{"compound": "Mn3GeAs2", "space_group": "No. 194", "method": "r2SCAN", "net magnetic moment μ [μB/atom]": 1.74}
{"compound": "V3Mn2Ca2NaO12", "space_group": "No. 142", "method": "r2SCAN+U", "net magnetic moment μ [μB/atom]": 0.00}
{"compound": "AlTaMoO6", "space_group": "P21/c", "method": "r2SCAN+rVV10", "net magnetic moment μ [μB/atom]": 0.00}
{"compound": "RbNa2LiSc4O8", "space_group": "P63/mmc", "method": "HSE06", "net magnetic moment μ [μB/atom]": 0.00}
{"compound": "Ag6Ba5C32", "space_group": "No. 164", "method": "r2SCAN+rVV10", "net magnetic moment μ [μB/atom]": 0.00}
{"compound": "InZnS2Cl", "space_group": "No. 81", "method": "HSE06", "net magnetic moment μ [μB/atom]": 0.00}
{"compound": "BiAl4Sb3", "space_group": "No. 121", "method": "r2SCAN+rVV10", "net magnetic moment μ [μB/atom]": 0.00}
{"compound": "AcSBr", "space_group": "No. 166", "method": "r2SCAN+rVV10", "net magnetic moment μ [μB/atom]": 0.00}
{"compound": "V4Os", "space_group": "P42/mmc", "method": "r2SCAN", "net magnetic moment μ [μB/atom]": 0.00}
{"compound": "Mo6Ti13N21", "space_group": "No. 162", "method": "r2SCAN", "net magnetic moment μ [μB/atom]": 0.00}
{"compound": "Mg(NO3)2", "space_group": "Pa-3", "method": "PBEsol", "net magnetic moment μ [μB/atom]": 0.00}
{"compound": "CsAlMo2O8 (cesium aluminum molybdate)", "space_group": "No. 164", "method": "r2SCAN+rVV10", "net magnetic moment μ [μB/atom]": 0.00}
{"compound": "LiAsTeO6", "space_group": "P312", "method": "r2SCAN+rVV10", "net magnetic moment μ [μB/atom]": 0.00}
{"compound": "Sn2Rh3B", "space_group": "No. 191", "method": "PBEsol", "net magnetic moment μ [μB/atom]": 0.00}
{"compound": "Si27As4", "space_group": "No. 217", "method": "r2SCAN", "net magnetic moment μ [μB/atom]": 0.00}
{"compound": "Ga19TlAs20", "space_group": "No. 82", "method": "r2SCANh", "net magnetic moment μ [μB/atom]": 0.00}
{"compound": "half-Heusler NiTiGe", "method": "PBEsol", "net magnetic moment μ [μB/atom]": 0.00}
{"compound": "Nb4Cu2O11", "space_group": "No. 1", "method": "r2SCAN", "net magnetic moment μ [μB/atom]": 0.00}
{"compound": "TiVO4", "space_group": "I-4", "method": "r2SCAN+U", "remark": "the magnetic order is undecided", "net magnetic moment μ [μB/atom]": 0.17}
{"compound": "Ba3PtV4P8O32", "space_group": "No. 1", "method": "r2SCAN+U", "remark": "the magnetic order is undecided", "net magnetic moment μ [μB/atom]": 0.04}
{"compound": "CaMnO4", "space_group": "I41/amd", "method": "r2SCAN+U", "net magnetic moment μ [μB/atom]": 0.17}
{"compound": "GeSi11C12", "space_group": "No. 26", "method": "r2SCAN+rVV10", "net magnetic moment μ [μB/atom]": 0.00}
{"compound": "GaPtSe", "space_group": "No. 31", "method": "r2SCAN", "net magnetic moment μ [μB/atom]": 0.00}
{"compound": "Cs2Au3Sb3", "space_group": "C2", "method": "r2SCAN+rVV10", "net magnetic moment μ [μB/atom]": 0.00}
{"compound": "MoWSe4", "space_group": "No. 6", "method": "HSE06+D3", "net magnetic moment μ [μB/atom]": 0.00}
{"compound": "SrCaN", "space_group": "R-3m", "method": "vdW-DF-cx", "net magnetic moment μ [μB/atom]": 0.00}
{"compound": "Y(O2)(OH)·3H2O", "space_group": "No. 11", "method": "r2SCAN+rVV10", "net magnetic moment μ [μB/atom]": 0.00}
{"compound": "Nb2Na7O9", "space_group": "No. 2", "method": "r2SCAN", "remark": "the magnetic order is undecided", "net magnetic moment μ [μB/atom]": 0.06}
{"compound": "Ni4Si", "space_group": "I4/m", "method": "r2SCAN", "remark": "the magnetic order is undecided", "net magnetic moment μ [μB/atom]": 0.00}
{"compound": "Ni7Nb2", "space_group": "No. 12", "method": "r2SCAN", "net magnetic moment μ [μB/atom]": 0.00}
{"compound": "rhombohedral LaGaO3", "space_group": "R-3c", "method": "HSE06", "net magnetic moment μ [μB/atom]": 0.00}
{"compound": "Ti9Bi4O18", "space_group": "No. 2", "method": "r2SCAN", "net magnetic moment μ [μB/atom]": 0.00}